DFT results

polar orthorhombic HfO₂ (space group 29) with cation-site Pb at 3.12% and compensating O vacancies on 1.56% of the O sublattice, all stresses relaxed to zero, one SQS model Hf₃₁PbO₆₃, homogeneous (not domain-wall) switching with polar and spacer layers swapped by r²SCAN (remark: not checked against measurements) → energy offset of the reversed-polarization state from the starting state, without dopant migration 24.2 meV per formula unit, P_sp (half the switching charge along c) 48.4 μC/cm2
α-cristobalite SiO2(101) with 4.9 single silanols per nm², C atom (in C10H26HfN3; bonded to 2 H, N and C; one of 5 alike) of the adsorbed product of the step O-Hf(NEt2)3* → O-Hf(NHEt)(NEt2)2* + CH2=CH2 (earlier: Hf(NEt2)4 binds at O-H and loses NEt2 as HNEt2), coverage 0.61 per nm² by HSE06 ΔSCF on r²SCAN+rVV10 geometries (remark: not checked against measurements; the product may have lower forms) → core-level C 1s binding-energy shift (relative to C bonded to 2 H, N and C in gaseous Hf(NEt2)4) 0.13 eV
TiN(111) with a monolayer of O occupying the next N sites and an H:O ratio of 1:3 in that layer, versus amorphous SiO₂ with 4.1 OH per nm², initial uptake of tetrakis(dimethylamido)molybdenum with no inhibitor, precursor pressure at the surface 10 Pa by transition-state theory on optB88-vdW//r²SCAN+rVV10 (no better than guessing on published processes) (remark: r2SCAN+rVV10 missed its lab check on sticking probabilities; first steps on ideal surfaces, not a film's selectivity; one patch of a glass that a learned potential made; the slab has a lower form; this approach missed its lab check on selectivity; uptake on SiO2 may be too high; uptake on oxidised TiN is rough) → log₁₀(r(oxidised TiN)/r(SiO₂)), T = 150 °C 0.0, log₁₀(r(oxidised TiN)/r(SiO₂)), T = 250 °C 0.0, log₁₀(r(oxidised TiN)/r(SiO₂)), T = 350 °C 0.0
amorphous Ga2O3, O atom (bonded to 3 Ga; 3.98 Å from the defect) at an O vacancy holding two H (charge 0; as two H on metals; the missing O was bonded to 4 Ga; nearest metals Ga at 1.8 Å, Ga at 2.1 Å, Ga at 2.2 Å, Ga at 2.3 Å and Ga at 3.2 Å) by r²SCAN (remark: such values missed their lab check; a learned potential made the glass) → ¹⁷O quadrupole coupling C_Q (eQV_zz/h) 5.43 MHz, quadrupolar asymmetry parameter η_Q 0.52
the gas-phase reaction SiHMe(OEt)2 + NH3 → SiMe(NH2)(OEt)2 + H2 by transition-state theory on CCSD(T)//PBE0-D3(BJ) (remark: not checked against measurements; the barrier from the reactants' complex may be much higher) → log10 of the pseudo-first-order rate coefficient (s⁻¹) at 200 °C under 100 Pa of the co-reactant -15.7, log10 of the pseudo-first-order rate coefficient (s⁻¹) at 300 °C under 100 Pa of the co-reactant -12.6, log10 of the pseudo-first-order rate coefficient (s⁻¹) at 400 °C under 100 Pa of the co-reactant -10.5
gaseous CoCl2(OMe2), name: dichloro(dimethyl ether)cobalt by B2GP-PLYP-D3(BJ)//ωB97X-D3(BJ) (remark: not checked against measurements) → ionisation energy (vertical) 9.64 eV, ionization energy (adiabatic) 9.12 eV, E(neutral) − E(anion) with both at the neutral equilibrium geometry 1.61 eV, adiabatic EA (anion relaxes to weakly associated fragments) 2.02 eV, vertical electron detachment energy of the weakly bound anionic fragment complex 3.06 eV
Ti substituting for Se in free-standing monolayer 2H-WSe₂ by HSE (remark: a charge is only barely stable) → ground-state charge for electron chemical potential at midgap 0.00 e, upper limit of the stable charge-state range 1 e, minimum stable defect charge q_min -1 e
the gas-phase reaction [Zn(NEt2)2]2 → 2 Zn(NEt2)2 by a collision-limit estimate on ωB97M(2)//PBE0-D3(BJ) (remark: not checked against measurements) → log10 of the upper limit to the high-pressure-limit rate constant (s⁻¹) at 200 °C 4.4, log10 of the upper limit to the high-pressure-limit rate constant (s⁻¹) at 300 °C 7.1, log10 of the upper limit to the high-pressure-limit rate constant (s⁻¹) at 400 °C 9.0
monoclinic (P21/c) ZrO2 with Ti on 3.12% of the cation sites, stress-free, one quasi-random Zr31TiO64 cell by r²SCAN+rVV10 → mean Z* of Ti 5.19 e, mean Z* of Zr 5.31 e, mean Z* of O -2.66 e
initially bare Si0.5Ge0.5(100), with buckled dimers (p(2×2)), after adsorbing 8.2 Br per nm², reaction HBr(g) → Br(surface) + 1/2 H2(g), 1.23 nm² cell by rev-vdW-DF2//r²SCAN+rVV10 (remark: r2SCAN+rVV10 missed its lab check on metals; a rebuilt layer, which a real surface needn't reach; one random arrangement of the alloy) → mean energy change of the reaction on going from zero to this coverage -1.26 eV
monoclinic P21/c HfO₂ with uncompensated V_O on 6.25% of the O sites, Hf₃₂O₆₀ supercell, zero stress by r²SCAN+rVV10 → mean Z* of Hf 4.97 e, mean Z* of O -2.65 e
a-In–Ga–Zn–O with cation ratio In:Ga:Zn = 2:1:2, O atom (bonded to 1 In and 2 Ga; 3.67 Å from the defect) at interstitial H (charge +1; as a hydroxyl; nearest metals In at 2.5 Å, Ga at 2.7 Å, In at 2.7 Å, In at 2.9 Å and Ga at 2.9 Å) by r²SCAN (remark: not checked against measurements; a learned potential made the glass; without the cell's charged background, about 0.2 eV higher per unit of positive charge; with the core hole its sign may differ) → initial-state O 1s core-level shift (CLS) from the mean O binding energy in the defect-free film -0.38 eV, initial-state oxygen 1s core-electron binding energy minus that of the same atom without the defect 0.11 eV
Ni5Al3 [Cmmm], Al on Ni's site paired with one Ni vacancy, with the a axis shorter than b by RPBE (remark: the same calculation in r2SCAN missed its lab check on diffusion in compounds; a lower path may exist) → migration energy along a 1.98 eV, Q_a (E_f + E_m), stoichiometric crystal at 300 °C 3.28 eV, activation energy for a-axis migration, measured from the lowest-lying metastable configuration on the path 1.86 eV, migration energy along the b axis 1.98 eV, total diffusion barrier along the b axis including defect formation, at stoichiometry and 300 °C 3.28 eV, E_m (∥ b) from the lowest metastable minimum on the path 1.86 eV
ZrRhSn [P-62m], r2SCAN structure by GGA-PBEsol → ballistic conductance per unit area across the (0001) plane 0.401 ×10¹⁵ S/m², ballistic conductance per unit area across the (101̄0) plane 0.0734 ×10¹⁵ S/m², ballistic conductance per unit area across the (112̄0) plane 0.0723 ×10¹⁵ S/m², ballistic conductance per unit area across the (101̄1) plane 0.348 ×10¹⁵ S/m²
Al₃Sc (scandium trialuminide) [Pm3̄m], Nb substituting for Al at the (111) superlattice intrinsic stacking fault (SISF), R = 1/3[1̄1̄2] by PBEsol on r²SCAN geometries (remark: not checked against measurements) → segregation energy at the site closest to the fault plane (negative = bound) -0.179 eV, minimum segregation energy among sites near the fault, negative if attractive -0.165 eV
polar orthorhombic HfO₂ (space group 29) with cation-site Ca at 3.12% and compensating O vacancies on 1.56% of the O sublattice, film orientation (001), -2% biaxial strain, Hf₃₁CaO₆₃ simulation cell, one quasi-random structure by r²SCAN+rVV10 (remark: not checked against measurements) → mean static relative permittivity at constant strain 19.5, static dielectric constant perpendicular to the film plane at constant strain 21.0, ⟨ε_∞⟩ 4.69, static dielectric constant along the long a axis at fixed strain 17.4, ε_b at fixed strain (static) 20.1, clamped static relative permittivity along the polar axis c 21.0